Computed values

## WMoN2 (space group P6_3/mmc), substitutional C impurity at the N site, substituted fraction x = 1/16
AM05 results
DOS near EF (about ±0.4 eV): 0.389 states/eV per atom

## InGa2PSb2 (space group P3m1), substitutional Ge impurity at the Sb site (next to 3 Ga and 1 In), substituted fraction x = 1/8
DFT-PBE results
DOS near EF (about ±0.4 eV): 0.148 states/eV per atom

## Ni2P2Se5S, sheet
DFT-PBE results
remark: not the ground state
DOS near EF (about ±0.4 eV): 0.390 states/eV per atom
degree of spin polarisation around EF: 0.29 %
maximum spin magnetic moment on a single atom: 1.121 μ_B

## HfZrCSi (space group Pmc2_1)
r2SCAN+D3(BJ) results
DOS near EF (about ±0.4 eV): 0.262 states/eV per atom

## NaCl-type LaTe, substitutional Y impurity at the La site, substituted fraction x = 1/16
DFT (r2SCAN) results
DOS near EF (about ±0.4 eV): 0.681 states/eV per atom

## NbV3O8 (space group Cmmm)
DFT-PBE results
DOS near EF (about ±0.4 eV): 0.433 states/eV per atom
degree of spin polarisation around EF: 87.71 %
maximum spin magnetic moment on a single atom: 1.042 μ_B

## Zr2TiN3 (space group P2/m), substitutional Hf impurity at the Zr site (site 3 of 3), substituted fraction x = 1/8
optB88-vdW results
DOS near EF (about ±0.4 eV): 0.393 states/eV per atom

## B2 TiRu (space group Pm-3m), substitutional W impurity at the Ti site, substituted fraction x = 1/16
DFT (r2SCAN) results
DOS near EF (about ±0.4 eV): 0.322 states/eV per atom

## TaWCo6 (space group P-6m2), substitutional Ni impurity at the Co site (site 2 of 2), doped with 16.7% nickel and biaxially strained by +0.75% in the (0001) plane
PBE+SOC results
DOS near EF (about ±0.4 eV): 0.844 states/eV per atom

## NbWSi4 (space group C2/m), neutral Si vacancy (next to 2 Nb, 5 Si and 3 W), 36-atom host supercell
optB88-vdW results
DOS near EF (about ±0.4 eV): 0.357 states/eV per atom

## SrAg2 (space group Imma), neutral Sr vacancy, 24-atom cell
DFT-PBE results
DOS near EF (about ±0.4 eV): 0.357 states/eV per atom

## Si3C (space group P3m1), neutral Si vacancy (site 1 of 9), 36-atom host supercell
DFT-PBE results
DOS near EF (about ±0.4 eV): 0.245 states/eV per atom

## YCuAs2 (space group P4/nmm), substitutional Si impurity at the As site (8-fold site), substituted fraction x = 1/16
DFT-PBE results
DOS near EF (about ±0.4 eV): 0.210 states/eV per atom

## TaNbW2 (space group P2/m), neutral Nb-on-W antisite, 32-atom host supercell
DFT (LDA) results
DOS near EF (about ±0.4 eV): 0.680 states/eV per atom

## NbReSi (space group P31m)
optB88-vdW results
DOS near EF (about ±0.4 eV): 0.579 states/eV per atom

## 6R-CaSi2
DFT-PBE results
DOS near EF (about ±0.4 eV): 0.185 states/eV per atom